At the the study of a defect in HSE06 (with r²SCAN's lattice and size correction) level, O vacancy in TlBa6Lu2Ta3O18 (P-3) shows a distance of the anion vacancy's deepest level from a band edge, by HSE06 of 2.30 eV and a defect's donor level by HSE06, below the conduction-band bottom of 2.69 eV.
At the a hydrogen-like model (on r²SCAN's band mass) level, the point defect Va(O) in n = 2 Ruddlesden–Popper Sr₃Ti₂O₇ (remark: a hydrogen-like estimate) shows a distance of the anion vacancy's deepest level from a band edge, by HSE06 of 0.00 eV and a defect's donor level by HSE06, below the conduction-band bottom of 0.00 eV.
According to a hydrogen-like model (on r²SCAN+rVV10's band mass), the point defect Va(Cl) in Hg₂AsCl (Pmma, No. 51) (remark: a hydrogen-like estimate) has a distance of the anion vacancy's deepest level from a band edge, by HSE06 of 0.01 eV and a defect's donor level by HSE06, below the conduction-band bottom of 0.01 eV.
At the the study of a defect in HSE06 (with r²SCAN's lattice and size correction) level, O vacancy in NaLaMgTeO6 (P21) shows a distance of the anion vacancy's deepest level from a band edge, by HSE06 of 2.08 eV.
At the the study of a defect in HSE06 (with r²SCAN's lattice and size correction) level, S vacancy in Li3CuHgZnSnSiS8 (P2) shows a distance of the anion vacancy's deepest level from a band edge, by HSE06 of 0.46 eV.